Compound  Space group  System  Method  Remark  E_form [eV]
SnCuO2  Pm  neutral O vacancy (site 1 of 6), 24-atom cell, from the pure elements  WC  doubtful: it includes the strain energy of another functional's geometry  2.62
InAlN2  P3m1  neutral Al vacancy, 36-atom cell, from the pure elements  r2SCAN  -  8.73
zinc-blende GaBi  F-43m  neutral O interstitial, 32-atom cell, Ga-rich  r2SCAN  doubtful: it includes the strain energy of another functional's geometry  -0.98
Ti2SiGe  Pmmm  neutral Ti vacancy (site 1 of 2), under -1.2% of biaxial strain in the (100) plane (on the ordered crystal's own axes), 32-atom cell, from the pure elements  r2SCAN  doubtful: it includes the strain energy of another functional's geometry  1.74